Sc4Bi3SbSe4 in I4mm; r2SCAN meta-GGA; ρ: 6.784 g cm⁻³; mean nearest-neighbor separation: 2.821 Å; cell length a: 5.480 Å; lattice parameter c: 20.28 Å; average bond length from Sb to its 5 closest atoms: 3.053 Å; average bond length from Bi to its 5 closest atoms: 3.084 Å
Zn5SSe4 in I-4m2; r2SCAN meta-GGA; ρ: 5.077 g cm⁻³; mean nearest-neighbor separation: 2.421 Å; cell length a: 3.969 Å; lattice parameter c: 28.02 Å; average distance from the Zn site to its 4 nearest neighbors: 2.430 Å
Ti2Ta2CN3 in P3m1; r2SCAN meta-GGA; ρ: 10.10 g cm⁻³; mean nearest-neighbor separation: 2.181 Å; cell length a: 2.949 Å; lattice parameter c: 11.17 Å; average distance from the Ti site to its 6 nearest neighbors: 2.189 Å
Zn3Cd2S5 in I-4m2; r2SCAN meta-GGA; ρ: 4.439 g cm⁻³; mean nearest-neighbor separation: 2.385 Å; cell length a: 3.924 Å; lattice parameter c: 28.25 Å; average distance from the S site to its 4 nearest neighbors: 2.420 Å
Cd3BeSeTe3 in Pmm2; r2SCAN meta-GGA; ρ: 5.564 g cm⁻³; mean nearest-neighbor separation: 2.655 Å; cell length a: 4.339 Å; lattice parameter b: 4.377 Å; lattice parameter c: 12.70 Å; average distance from the Be site to its 4 nearest neighbors: 2.469 Å
Ga4BrCl3 in Cm; rVV10; ρ: 3.567 g cm⁻³; mean nearest-neighbor separation: 2.481 Å; cell length a: 7.633 Å; lattice parameter b: 9.561 Å; lattice parameter c: 6.240 Å; angle between the a and c axes of the conventional cell: 108.0 deg
L12 Pt3Cr, +0.75% (001) biaxial strain; r2SCAN meta-GGA; ρ: 17.77 g cm⁻³; mean nearest-neighbor separation: 2.754 Å; smallest first-neighbour distance of chromium: 2.754 Å; longest center-to-vertex distance in the Cr coordination polyhedron: 2.776 Å; strain perpendicular to the (001) plane: -0.846 %
AgIrLa2 in R3m; r2SCAN meta-GGA; ρ: 8.249 g cm⁻³; mean nearest-neighbor separation: 2.982 Å; cell length a: 4.236 Å; lattice parameter c: 22.46 Å; average distance from the Ir site to its 6 nearest neighbors: 2.890 Å